DFT results

## 2H-MoTe2 (P63/mmc), +0.5% uniaxial strain along [11-20]
HSE06 results
calculated bandgap: 1.16 eV
expt.: unstrained MoTe2 (P63/mmc): band gap 1.0 eV (single crystal, resistivity versus temperature)

## Re1 Se2 Te2 W1 (P-6m2)
rev-vdW-DF2 results
remark: doubtful: it includes the strain energy of another functional's geometry
enthalpy of formation: -0.04 eV atom⁻¹

## Al1 Ga2 N3 (C2/c), on the lattice of Sc2AlN3
PBEsol results
⟨d_NN⟩: 2.132 Å
Ga-site bond length averaged over the 6 nearest neighbours: 2.193 Å

## TaNbCN (P3m1)
PET-OMat-S (machine-learned potential) results
remark: without LO-TO splitting
ω_max(Γ): 679 cm^-1